When the reaction [C5H7O2]* + WCl5 → Cl* + [C5H7O2]WCl4* at a full inhibitor layer of acetylacetone (enol) (bound by Hacac → C5H7O2* + ½ H2; 2.7 per nm²) on clean W(110) surface (1.48 nm² cell, gas at 10 Pa) is calculated with transition-state theory on r²SCAN+rVV10 (remark: not checked against measurements; from a constrained structure, not a true saddle; the adsorbed precursor is ionized, so this holds only at about one per cell; the top may be a constrained point on the way into the layer; with estimated vibrations), the Arrhenius activation energy of the reaction from the adsorbed state (400 °C) is 0.94 eV, the log10 of the prefactor of the reaction from the adsorbed state in s⁻¹ (400 °C) is 12.6, the log10 of the rate constant of the reaction from the adsorbed state in s⁻¹ (400 °C) is 5.6 and the log10 of the forward rate per site in s⁻¹, ignoring the reverse reaction (400 °C) is -0.3.
When the reaction O-H* + HfCp2Me2 → O-Hf(C5H5)2Me* + CH4 (HfCp2Me2 = bis(cyclopentadienyl)dimethylhafnium) on methyl-functionalized amorphous SiO$_2$ (model of SiOCH) with 2.8 Si-CH$_3$/nm² and 1.4 OH/nm² (1.45 nm² cell, gas at 10 Pa) is calculated with transition-state theory on optB88-vdW//r²SCAN+rVV10 (remark: r2SCAN+rVV10 missed its lab check on sticking probabilities; one patch of a glass that a learned potential made; the slab may have a lower form), the Arrhenius activation energy of the reaction from the adsorbed state (250 °C) is 0.35 eV, the log10 of the rate constant of the reaction from the adsorbed state in s⁻¹ (250 °C) is 7.7, the log10 of the reverse rate constant in s⁻¹ (250 °C) is -14.4 and the log10 of the reaction probability per collision (250 °C) is -2.4.
We ran transition-state theory on HSE06-D3(BJ)//r²SCAN+rVV10 on the reaction [C2H3O2]* + Mo(CO)6 → [C2H3O2]Mo(CO)5* + CO at a full inhibitor layer of acetic acid (bound by AcOH + NH2* → C2H3O2* + NH3; 4.3 per nm²) on amorphous Si$_3$N$_4$, surface groups: 4.3 NH$_2$/nm² + 4.3 NH/nm² (1.16 nm² cell, gas at 10 Pa) (remark: not checked against measurements; its edge-sharing tetrahedra may be unusually reactive; one patch of a glass that a learned potential made; the slab has a lower form; with estimated vibrations) and found that its Arrhenius activation energy of the reaction from the adsorbed state (250 °C) is 1.39 eV, its log10 of the rate constant of the reaction from the adsorbed state in s⁻¹ (250 °C) is -1.3, its log10 of the reverse rate constant in s⁻¹ (250 °C) is 9.3 and its log10 of the reaction probability per collision (250 °C) is -12.6.